DFT results

Mo3Hf2Ta3C8 (space group P2/m, monoclinic) | HSE12s | calculated energy gap 0.00 eV
Na4IrS4 (space group C2/m, monoclinic) | TASK (remark: not the ground state) | density of electronic states g(E) within roughly 0.2 eV on either side of the Fermi level 0.231 states/eV per atom | DOS spin polarization near EF -98.57 % | maximum local spin moment 1.473 Bohr magnetons